Crystal & Space group & Case & Theory & Remark & Result \\
\hline
cubic diamond (carbon) & - & pair made of a C vacancy and substitutional Sn, spin state with total moment 1 μB for defect charge +1 and 2 μB for defect charge 0 & HSE06 + one-dimensional multiphonon theory & from an extrapolated curve; other routes probably dominate; such values missed their lab check badly, and real capture can be far faster & σp(T = 300 K) for direct multiphonon capture of a hole at a defect of charge 0 7.6e-19 cm²; σp(T = 150 K) for direct multiphonon capture of a hole at a defect of charge 0 1e-18 cm²; σp(T = 450 K) for direct multiphonon capture of a hole at a defect of charge 0 7.3e-19 cm²; Cp (300 K, direct multiphonon capture, defect charge q = 0 before capture) 1.1e-11 cm³/s; activation energy of the hole capture cross section near 300 K for charge state 0 -0.01 eV \\
4H-carborundum & P63mc & pair made of a Si vacancy and substitutional Ga on the Si site, hexagonal–hexagonal Si site pair, spin magnetic moment 1 μB at charge 0 and 2 μB at charge -1, in a higher-lying local minimum at charge -1 & HISS + one-dimensional multiphonon theory with HSE06 coupling & the same atoms are lower as another defect; may be a broken-symmetry spin state; the spin is unsure; the pair isn't bound at some charges; other routes probably dominate; such values missed their lab check badly, and real capture can be far faster & σp(T = 300 K) for direct multiphonon capture of a hole at a defect of charge -1 5.4e-15 cm² \\
corundum (aluminum(III) oxide) & - & pair made of H in an interstitial position and substitutional Mg on the Al site, total spin moment of 0 μB in the 0 charge state and 1 μB in the -1 charge state, with a metastable structure in the 0 charge state & HSE06 + one-dimensional multiphonon theory & one charge is never the lowest (negative U); one vibration describes it poorly; from an extrapolated curve; such values missed their lab check badly, and real capture can be far faster & direct MPE electron capture cross section at 300 K (initial charge 0) 3e-21 cm²; direct MPE electron capture cross section at 150 K (initial charge 0) 2.8e-21 cm²; direct MPE electron capture cross section at 450 K (initial charge 0) 1.4e-20 cm²; electron capture coefficient Cn at 300 K by direct multiphonon capture, initial charge state 0 5.7e-14 cm³/s; Ea of the electron capture cross section around 300 K, defect initially in charge state 0 0.05 eV \\
zinc monoxide (ZnO) & - & pair made of an O vacancy and substitutional Mg on the Zn site, spin state with total moment 1 μB for defect charge +1 and 0 μB for defect charge 0 & r2SCAN + one-dimensional multiphonon theory with HSE06 coupling & one charge is never the lowest (negative U); the pair isn't bound at some charges; from an extrapolated curve; other routes probably dominate; such values missed their lab check badly, and real capture can be far faster & σp(T = 300 K) for direct multiphonon capture of a hole at a defect of charge 0 6.2e-19 cm² \\
tetragonal rutile tin(IV) oxide & - & substitutional vanadium on the Sn site, spin state with total moment 0 μB for defect charge +1 and 1 μB for defect charge 0 & HSE06 + one-dimensional multiphonon theory & other routes probably dominate; depends on where the coupling is taken; such values missed their lab check badly, and real capture can be far faster & direct MPE electron capture cross section at 300 K (initial charge +1) 1.2e-16 cm²; direct MPE electron capture cross section at 150 K (initial charge +1) 1.4e-16 cm²; direct MPE electron capture cross section at 450 K (initial charge +1) 1.2e-16 cm²; electron capture coefficient Cn at 300 K by direct multiphonon capture, initial charge state +1 3e-09 cm³/s; Ea of the electron capture cross section around 300 K, defect initially in charge state +1 0.00 eV \\
baddeleyite (zirconium(IV) oxide) & - & substitutional As on the O site, O site with 3 Zr ligands, mean bond length 2.09 Å, net spin moment 0 μB when the charge is +1 and 1 μB when it is 0, metastable geometry at charge +1 & HISS + one-dimensional multiphonon theory with HSE06 coupling & it has rearranged away from the named sites; a lower electronic state was found; one charge is never the lowest (negative U); the carrier changes its orbital on the way; from an extrapolated curve; near or past the s-wave limit, so it only shows fast capture; such values missed their lab check badly, and real capture can be far faster & direct MPE electron capture cross section at 300 K (initial charge +1) 1.5e-13 cm² \\
β-trisilicon tetranitride & - & pair made of H in an interstitial position and substitutional O on the N site, N site with 3 Si ligands, mean bond length 1.74 Å, net spin moment 0 μB when the charge is -2 and 1 μB when it is -3, metastable geometry at charge -2 & HISS + one-dimensional multiphonon theory with HSE06 coupling & it has rearranged away from the named sites; one charge is never the lowest (negative U); the pair isn't bound at some charges; the repulsion is overstated; such values missed their lab check badly, and real capture can be far faster & direct MPE electron capture cross section at 300 K (initial charge -2) 2.4e-23 cm² \\
monoclinic hafnium(IV) oxide & - & pair made of a Hf vacancy and substitutional W on the Hf site, spin state with total moment 1 μB for defect charge -1 and 0 μB for defect charge -2 & r2SCAN + one-dimensional multiphonon theory with HSE06 coupling & one charge is never the lowest (negative U); the host also self-traps holes; from an extrapolated curve; near or past the s-wave limit, so it only shows fast capture; such values missed their lab check badly, and real capture can be far faster & σp(T = 300 K) for direct multiphonon capture of a hole at a defect of charge -2 1.5e-13 cm² \\
quartz (silicon(IV) oxide) & P3221 & pair made of substitutional Hf on the Si site and substitutional F on the O site, total spin moment of 1 μB in the 0 charge state and 0 μB in the -1 charge state, with a metastable structure in the 0 charge state & DD-r2SCAN + one-dimensional multiphonon theory with HSE06 coupling & one charge is never the lowest (negative U); it has rearranged away from the named sites; one vibration describes it poorly; depends on where the coupling is taken; such values missed their lab check badly, and real capture can be far faster & direct MPE electron capture cross section at 300 K (initial charge 0) 1.4e-16 cm² \\
rutile germanium(IV) oxide & P42/mnm & substitutional Co on the Ge site, total spin moment of 0 μB in the -1 charge state and 1 μB in the -2 charge state, with a metastable structure in the -2 charge state & HSE06 + one-dimensional multiphonon theory & a lower electronic state was found; a real capture probably passes through an excited state; such values missed their lab check badly, and real capture can be far faster & direct MPE electron capture cross section at 300 K (initial charge -1) 9.4e-21 cm²; direct MPE electron capture cross section at 150 K (initial charge -1) 2.3e-22 cm²; direct MPE electron capture cross section at 450 K (initial charge -1) 1.1e-19 cm²; electron capture coefficient Cn at 300 K by direct multiphonon capture, initial charge state -1 2.1e-13 cm³/s; Ea of the electron capture cross section around 300 K, defect initially in charge state -1 0.16 eV \\
aluminium nitride (AlN) & - & substitutional P on the N site, spin state with total moment 1 μB for defect charge +1 and 0 μB for defect charge 0 & DD-r2SCAN + one-dimensional multiphonon theory with HSE06 coupling & from an extrapolated curve; depends on where the coupling is taken; such values missed their lab check badly, and real capture can be far faster & σp(T = 300 K) for direct multiphonon capture of a hole at a defect of charge 0 1.8e-15 cm² \\
gallium monoarsenide (GaAs) & - & pair made of H in an interstitial position and substitutional Cu on the Ga site, spin state with total moment 1 μB for defect charge 0 and 0 μB for defect charge -1 & DD-r2SCAN + one-dimensional multiphonon theory with HSE06 coupling & from an extrapolated curve; such values missed their lab check badly, and real capture can be far faster & σp(T = 300 K) for direct multiphonon capture of a hole at a defect of charge -1 6.8e-15 cm² \\
tetragonal strontium titanium trioxide & I4/mcm & substitutional Co on the Ti site, total spin moment of 1 μB in the 0 charge state and 2 μB in the -1 charge state, with a metastable structure in the -1 charge state & r2SCAN + one-dimensional multiphonon theory with HSE06 coupling & the spin is unsure; a lower electronic state was found; the carrier changes its orbital on the way; depends on the cell's size; may include a distortion of the host itself; from an extrapolated curve; depends on where the coupling is taken; such values missed their lab check badly, and real capture can be far faster & direct MPE electron capture cross section at 300 K (initial charge 0) 3e-15 cm² \\
ordered Hf0.5Zr0.5O2 & Pc & pair made of H in an interstitial position and substitutional W on the Hf site, total spin moment of 2 μB in the +1 charge state and 1 μB in the 0 charge state, with a metastable structure in the 0 charge state & DD-r2SCAN + one-dimensional multiphonon theory with HSE06 coupling & a lower electronic state was found; from an extrapolated curve; near or past the s-wave limit, so it only shows fast capture; such values missed their lab check badly, and real capture can be far faster & direct MPE electron capture cross section at 300 K (initial charge +1) 1.8e-13 cm² \\
magnesium monoxide (MgO) & - & substitutional Ga on the Mg site, spin state with total moment 0 μB for defect charge +1 and 1 μB for defect charge 0 & HISS + one-dimensional multiphonon theory with HSE06 coupling & one charge is never the lowest (negative U); from an extrapolated curve; near or past the s-wave limit, so it only shows fast capture; such values missed their lab check badly, and real capture can be far faster & direct MPE electron capture cross section at 300 K (initial charge +1) 2.3e-13 cm² \\
wurtzite GaN & P63mc & Al on Ga's site next to a vacancy of Ga, net spin 2 μB at charge -1 and 1 μB at charge -2 & r2SCAN + one-dimensional multiphonon theory with HSE06 coupling & from an extrapolated curve; other routes probably dominate; such values missed their lab check badly, and real capture can be far faster & σp(T = 300 K) for direct multiphonon capture of a hole at a defect of charge -2 9.1e-20 cm² \\
bixbyite diindium trioxide & Ia-3 & substitutional Cd on the In site, 6-fold O-coordinated In site, mean distance 2.19 Å, total magnetic moment 2 μB for q = +1 and 1 μB for q = 0 & r2SCAN + one-dimensional multiphonon theory with HSE06 coupling & the same atoms are lower as another defect; the host also self-traps holes; from an extrapolated curve; such values missed their lab check badly, and real capture can be far faster & σp(T = 300 K) for direct multiphonon capture of a hole at a defect of charge 0 3.2e-18 cm² \\
elemental silicon (Si) & - & pair made of vanadium in an interstitial position and substitutional Au, spin state with total moment 1 μB for defect charge +1 and 2 μB for defect charge 0 & r2SCAN + one-dimensional multiphonon theory with HSE06 coupling & may be a broken-symmetry spin state; from an extrapolated curve; other routes probably dominate; such values missed their lab check badly, and real capture can be far faster & σp(T = 300 K) for direct multiphonon capture of a hole at a defect of charge 0 9.4e-16 cm² \\
2H-moly disulfide & - & substitutional C on the S site, spin state with total moment 0 μB for defect charge 0 and 1 μB for defect charge -1 & HISS + one-dimensional multiphonon theory with HSE06 coupling & other routes probably dominate; such values missed their lab check badly, and real capture can be far faster & σp(T = 300 K) for direct multiphonon capture of a hole at a defect of charge -1 7.1e-17 cm² \\
indium gallium zinc oxide (InGaZnO4) & P2/m & pair made of a Ga vacancy and substitutional Sn on the Ga site, no cation disorder, net spin moment 1 μB in charge state +1 and 2 μB in charge state 0, charge state +1 being a metastable configuration & HISS + one-dimensional multiphonon theory with HSE06 coupling & may be a broken-symmetry spin state; one charge is never the lowest (negative U); the spin is unsure; the carrier's state changes on the way, so the curve is extrapolated; from an extrapolated curve; other routes probably dominate; such values missed their lab check badly, and real capture can be far faster & direct MPE electron capture cross section at 300 K (initial charge +1) 2.4e-19 cm² \\
ZrSiO4 & I41/amd & interstitial H, net spin 0 μB at charge +1 and 1 μB at charge 0 & DD-r2SCAN + one-dimensional multiphonon theory with HSE06 coupling & one charge is never the lowest (negative U); from an extrapolated curve; near or past the s-wave limit, so it only shows fast capture; such values missed their lab check badly, and real capture can be far faster & direct MPE electron capture cross section at 300 K (initial charge +1) 4.1e-14 cm² \\
c-boron monoarsenide & - & substitutional Ni on the B site, spin state with total moment 3 μB for defect charge 0 and 2 μB for defect charge -1 & DD-r2SCAN + one-dimensional multiphonon theory with HSE06 coupling & the carrier changes its orbital on the way; from an extrapolated curve; other routes probably dominate; such values missed their lab check badly, and real capture can be far faster & σp(T = 300 K) for direct multiphonon capture of a hole at a defect of charge -1 7.7e-20 cm² \\
wurtzite beryllium monoxide & P63mc & substitutional F on the O site, total spin moment of 1 μB in the -2 charge state and 0 μB in the -3 charge state, with a metastable structure in the -3 charge state & DD-r2SCAN + one-dimensional multiphonon theory with HSE06 coupling & one charge is never the lowest (negative U); the repulsion is overstated; such values missed their lab check badly, and real capture can be far faster & direct MPE electron capture cross section at 300 K (initial charge -2) 1.4e-21 cm² \\
germanium (Ge) & - & pair made of a Ge vacancy and substitutional S, spin state with total moment 1 μB for defect charge -1 and 0 μB for defect charge -2 & DD-r2SCAN + one-dimensional multiphonon theory with HSE06 coupling & less sure for a partly filled level; depends on the cell's size; from an extrapolated curve; other routes probably dominate; such values missed their lab check badly, and real capture can be far faster & direct MPE electron capture cross section at 300 K (initial charge -1) 5.9e-18 cm² \\
anatase titanium(IV) oxide & I41/amd & substitutional Fe on the Ti site, spin state with total moment 4 μB for defect charge 0 and 5 μB for defect charge -1 & r2SCAN + one-dimensional multiphonon theory with HSE06 coupling & the carrier changes its orbital on the way; other routes probably dominate; depends on where the coupling is taken; such values missed their lab check badly, and real capture can be far faster & direct MPE electron capture cross section at 300 K (initial charge 0) 2.2e-17 cm² \\
red copper oxide (Cu2O) & Pn-3m & substitutional Mg on the Cu site, total spin moment of 1 μB in the 0 charge state and 0 μB in the -1 charge state, with a metastable structure in the 0 charge state & HISS + one-dimensional multiphonon theory with HSE06 coupling & from an extrapolated curve; such values missed their lab check badly, and real capture can be far faster & direct MPE electron capture cross section at 300 K (initial charge 0) 2.8e-16 cm² \\
HfSiO4 & I41/amd & Sn on Hf's site, net spin 1 μB at charge +1 and 0 μB at charge 0 & HISS + one-dimensional multiphonon theory with HSE06 coupling & such values missed their lab check badly, and real capture can be far faster & σp(T = 300 K) for direct multiphonon capture of a hole at a defect of charge 0 1e-16 cm² \\
β-gallium sesquioxide & - & pair made of a Ga vacancy and substitutional F on the O site, Ga site with 4 O neighbours at a mean 1.84 Å and O site with 3 Ga neighbours at a mean 1.91 Å, magnetic moment 1 μ_B at q = -1 and 0 μ_B at q = -2, metastable configuration at q = -1 & r2SCAN + one-dimensional multiphonon theory with HSE06 coupling & the host also self-traps holes; from an extrapolated curve; other routes probably dominate; such values missed their lab check badly, and real capture can be far faster & σp(T = 300 K) for direct multiphonon capture of a hole at a defect of charge -2 5e-15 cm² \\
CuAu-I ordered In0.5Ga0.5As & P-4m2 & As-on-Ga antisite, spin state with total moment 1 μB for defect charge +1 and 0 μB for defect charge 0 & HSE06 + one-dimensional multiphonon theory & such values missed their lab check badly, and real capture can be far faster & direct MPE electron capture cross section at 300 K (initial charge +1) 5e-14 cm²; direct MPE electron capture cross section at 150 K (initial charge +1) 1e-13 cm²; direct MPE electron capture cross section at 450 K (initial charge +1) 3.2e-14 cm²; electron capture coefficient Cn at 300 K by direct multiphonon capture, initial charge state +1 3e-06 cm³/s; Ea of the electron capture cross section around 300 K, defect initially in charge state +1 -0.03 eV \\